Calculated properties

We ran rVV10 on Bi2In2Sb2Te9 in C2/m (remark: without LO-TO splitting) and found that its top zone-centre optical mode is 145 cm^-1.
When the (010) surface of Mn2Fe3Al3 in Immm (7.9 Å film) is calculated with HSE06 (remark: doubtful: it includes the strain energy of another functional's geometry), the surface formation energy is -0.29 J/m².
We ran HSE06+D3(BJ) on POF in P2₁ and found that its theoretical maximum bandgap in the neighbourhood of the Fermi energy is 5.320 eV and its theoretical HOMO-LUMO energy gap ΔEHL is 5.320 eV.
We ran GGA-PBEsol on Ba₂VN₃ in Cmce and found that its formation energy per atom is -1.18 eV/atom.
When the neutral fluorine interstitial (Fᵢ) in ordered Mg₀.₆₂₅Zn₀.₃₇₅O in F222 (32-atom cell) is calculated with GGA-PBEsol, the total magnetization of the cell is 1 μB and the largest single-site spin moment (m_max) is 0.594 μB.
We ran AM05 on a neutral Ni-on-Ru antisite in RuNiCu2Al4 in Amm2 (32-atom cell, from the pure elements) (remark: doubtful: it includes the strain energy of another functional's geometry) and found that its defect formation enthalpy ΔHf is 0.27 eV.
We ran GGA-PBEsol on Ru2Rh3Pt4 in C2/m (remark: without LO-TO splitting) and found that its top zone-centre optical mode is 233 cm^-1.
We ran MACE-MPA-0 (machine-learned potential) on the (0 1 0) face of La₂YRhPd₂Sn₃ in Amm2 (13.1 Å film) and found that its surface formation energy is 0.98 J/m².
We ran r²SCAN on the (0 0 1) face of Au₃In in Pmmn (15.4 Å film) and found that its E_vac − EF is 4.66 eV.
We ran HSE06 on HfTiGa4Al6 in I-42m and found that its theoretical band gap is 0.00 eV.
When CdHg₂Te₃ in I-4m2 is calculated with PET-OMAD-S (machine-learned potential), the volume is 34.5 Å^3/atom.
We ran r²SCAN on HfNb3V2N6 in P3m1 and found that its near-Fermi-level density of states (DOS, window half-width ≈ 0.4 eV) is 0.308 states/eV per atom.
We ran GGA-PBEsol on a neutral oxygen vacancy (V_O) (2-fold site) in mercury pyroantimonate (Hg₂Sb₂O₇) in Fd-3m (44-atom cell) and found that its near-Fermi-level density of states (DOS, window half-width ≈ 0.4 eV) is 0.024 states/eV per atom.
We ran r²SCAN on the (0 1 0) face of PdAgS₄ in P2/c (11.6 Å film) and found that its E_vac − EF is 5.27 eV.
We ran r²SCAN on a nanosheet of ordered Hf₀.₅Zr₀.₅VS₄ in C2/m (2 layers) and found that its conduction band minimum below the vacuum level is 6.13 eV.
When a neutral arsenic vacancy (V_As) (site 2 of 2) in ordered In₀.₅Ga₀.₅As in C222 (24-atom cell) is calculated with GGA-PBEsol, the theoretical maximum bandgap in the neighbourhood of the Fermi energy is 0.373 eV and the theoretical HOMO-LUMO energy gap ΔEHL is 0.000 eV. Experiment gives In0.5Ga0.5As (alloy, F-43m) a band gap of 0.72 eV (polycrystal, 300 K, direct, n = 5e16 to 2.5e18 cm-3, photoconductivity).